Calculations on Ga substituting for Zn (site 2 of 5) in Ba2CuZn7 (P-4m2) (7.14% Ga) with r2SCAN+SOC yield an electronic density of states near the Fermi level (within about 0.4 eV) of 0.520 states/eV per atom.
Calculations on neutral iridium on the titanium site in TiIrO<sub>4</sub> (Pmn2<sub>1</sub>) (periodic cell with 48 atoms) with EV93 yield an electronic density of states near the Fermi level (within about 0.4 eV) of 0.334 states/eV per atom.
With optB88-vdW, we obtain for Ba<sub>2</sub>RhPdGa (P4/nmm) an electronic density of states near the Fermi level (within about 0.4 eV) of 0.453 states/eV per atom.
Calculations on YHfIr2 (Immm) with HSE12s yield an electronic density of states near the Fermi level (within about 0.4 eV) of 0.405 states/eV per atom.
With r2SCAN+rVV10, we obtain for gold substituting for platinum in L12-ordered Fe<sub>3</sub>Pt (1/8 substitution) an electronic density of states near the Fermi level (within about 0.4 eV) of 0.842 states/eV per atom, a spin polarization ratio near the Fermi energy of -74.61 %, a total spin moment m<sub>s</sub> of the cell of 73.86 μ_B and a largest on-site spin moment of 3.074 μ_B.
With DFT-r2SCAN, we obtain for lead substituting for gallium (12-fold site) in ZrMnGa<sub>5</sub> (P4/mmm) (1/20 substitution) an electronic density of states near the Fermi level (within about 0.4 eV) of 0.437 states/eV per atom, a spin polarization ratio near the Fermi energy of -11.53 % and a largest on-site spin moment of 2.849 μ_B.
With DFT-HSE06, we obtain for a neutral vacancy on the magnesium sublattice (next to 2 Ag, 8 Ca and 4 Mg) in Ca<sub>3</sub>Mg<sub>2</sub>Ag (C2/m) (periodic cell with 36 atoms) an electronic density of states near the Fermi level (within about 0.4 eV) of 0.672 states/eV per atom.
With DFT-PBEsol, we obtain for a neutral N-on-P antisite (site 2 of 2) in B6N3P2As (P3m1) (48-atom cell) an electronic density of states near the Fermi level (within about 0.4 eV) of 0.055 states/eV per atom.
With v2-sregTM, we obtain for La<sub>6</sub>Pt<sub>4</sub>NiAuIn<sub>6</sub> (P-62m) an electronic density of states near the Fermi level (within about 0.4 eV) of 0.655 states/eV per atom.
Calculations on tantalum substituting for magnesium in MgV<sub>2</sub>O<sub>4</sub> (I4<sub>1</sub>/amd) (1/4 substitution) with r2SCAN+D3(BJ) (remark: not the ground state; doubtful: the cell's symmetry or starting geometry may have kept it from a lower structure) yield an electronic density of states near the Fermi level (within about 0.4 eV) of 0.336 states/eV per atom.
Calculations on a neutral In-on-As antisite in InAuAs2 (C2/m) (36-atom cell) with DFT-PBEsol yield an electronic density of states near the Fermi level (within about 0.4 eV) of 0.276 states/eV per atom.
With vdW-DF3-opt1, we obtain for Hf<sub>3</sub>ZrTiN<sub>5</sub> (R3m) an electronic density of states near the Fermi level (within about 0.4 eV) of 0.331 states/eV per atom.
With BEEF-vdW, we obtain for hafnium substituting for zirconium (14-fold site) in kappa-phase Zr<sub>9</sub>Mo<sub>4</sub>O<sub>3</sub> (1/18 substitution) an electronic density of states near the Fermi level (within about 0.4 eV) of 0.711 states/eV per atom.
With DFT-PBEsol, we obtain for BaRh<sub>3</sub>Ge<sub>2</sub> (Imma) an electronic density of states near the Fermi level (within about 0.4 eV) of 0.405 states/eV per atom.
Calculations on phosphorus substituting for carbon (next to 3 Hf, 2 Nb and 1 Ta) in Hf<sub>3</sub>Ta<sub>2</sub>NbC<sub>6</sub> (P-1) (1/12 substitution) with OFR2 yield an electronic density of states near the Fermi level (within about 0.4 eV) of 0.301 states/eV per atom.
With HISS, we obtain for FeNi<sub>5</sub>B<sub>6</sub> (Amm2) an electronic density of states near the Fermi level (within about 0.4 eV) of 0.173 states/eV per atom, a spin polarization ratio near the Fermi energy of 7.14 % and a largest on-site spin moment of 2.427 μ_B.